Computed values

MgO [#225], substitutional Ti impurity at the Mg site, net charge +2 e / r2SCAN (remark: such values missed their lab check, which had only other elements; the frozen core may make Mg's shifts 10 to 20% too large) / initial-state Mg 2p binding-energy shift from the perfect crystal (mean over 9 atoms 3.0 Å from the defect's centre): 0.86 eV